the reaction Ir(acac)2* + O* → Ir(acac)* + CH3C(O)2CHC(CH3)O* on Ir(100), acac: acetylacetonate / rev-vdW-DF2 (remark: this method missed its lab check; the saddle is only one stage's, and another may be higher; the barrier may be too low, as DFT didn't follow the whole path; the barrier may be far too high, as the path may not begin at the reactant's lowest pose; DFT didn't follow the whole path; the saddle is mainly another motion than the bond's breaking) / activation barrier with respect to the separately adsorbed reactants: 1.28 eV
Mo3Al (space group Pm-3n), argon diffusing interstitially, p(Ar) = 1 bar, dilute-solution approximation, compound formation neglected / r2SCAN + harmonic transition-state theory (remark: not checked against measurements) / log₁₀ of the permeability Φ (atoms m⁻¹ s⁻¹) at 100 °C: -161.9 / log₁₀ of the permeability Φ (atoms m⁻¹ s⁻¹) at 400 °C: -83.1 / log₁₀ of the permeability Φ (atoms m⁻¹ s⁻¹) at 800 °C: -46.5
m-HfO2(001)/a-SiO2 heterostructure, Hf atom (bonded to 6 O at 2.02 to 2.64 Å and 1 Si at 2.69 Å; 1.9 Å from the defect's centre; 1.1 Å into the monoclinic HfO2 from the interface) at an O vacancy (charge -1; spin moment 1 μB; 0.6 Å into the amorphous SiO2 from the interface) in a stack / DFT-HSE06 (remark: one small model of the interface) / IAO atomic charge of hafnium in the electronic ground state: 1.07 e
Co (space group P63/mmc), F migration by the interstitial mechanism, ferromagnetic, at the highest saddle for diffusion in three dimensions, F next to 7 Co / RPBE / lower vibrational energy ħω of F perpendicular to the migration path (host atoms fixed): 54 meV / energy ħω of the higher of the two F modes transverse to the diffusion path (frozen lattice): 55 meV
hydroxyl-terminated MgO(111) with 13.1 bridging OH groups per square nanometer, Zr atom (bonded to 4 Cl, and to 3 O of the surface) of intact adsorbed ZrCl4, coverage = 1.09/nm2 / r2SCAN ΔSCF on r2SCAN+rVV10 geometries (remark: its lab check passed, but had no case like this; its calibration, in a metal, may not carry over; less sure for a transition metal in a compound) / Zr 3d5/2 BE (vs. E_vac of the adsorbate-free surface, one-point calibration to experiment): 185.01 eV
AlAs (F-43m) with Ge on 6.25% of the Al sites (1.4×10²¹ cm⁻³), periodic array of neutral dopants, at the undoped r2SCAN lattice, site symmetry -43m / DFT-r2SCAN (remark: not checked against measurements) / average distance from Ge to its nearest neighbors: 2.535 angstrom / Ge displacement from the substitutional site: 0.00 angstrom / net magnetisation per impurity atom: 0.87 Bohr magnetons / mean undoped-host bond length at the substitution site: 2.459 angstrom
amorphous In-Zn oxide (In:Zn = 2:1), O atom (bonded to 3 In and 1 Zn; 2.84 Å from the defect) at interstitial H (charge +1; as a hydroxyl; nearest metals In at 2.6 Å, In at 2.7 Å, In at 2.7 Å, Zn at 2.8 Å and In at 2.9 Å) / HSE06 on r2SCAN geometries (remark: such values missed their lab check; a learned potential made the glass; includes a lasting rearrangement of the glass) / C_Q(¹⁷O): 2.71 MHz
amorphous gallium-zinc oxide (5:1 Ga:Zn), O atom (bonded to 2 Ga and 1 Zn; 3.13 Å from the defect) at an O vacancy holding two H (charge +2; as one H on metal and a hydroxyl; the missing O was bonded to 3 Ga; nearest metals Ga at 1.6 Å, Ga at 2.6 Å, Ga at 3.0 Å, Ga at 3.3 Å and Ga at 3.3 Å) / LAK on r2SCAN geometries (remark: such values missed their lab check; a learned potential made the glass) / C_Q(¹⁷O): 4.22 MHz